DFT results

crystal, system, functional, remark, solution energy (against a free Ge atom) [eV]
an extra Ge atom in amorphous La2O3, "charge +2, Fermi level at mid-gap, mean over cells' lowest sites", HSE06 on r2SCAN geometries, not checked against measurements; a learned potential made the glass; the glass settled further in some cells; this method may prefer other sites, -4.89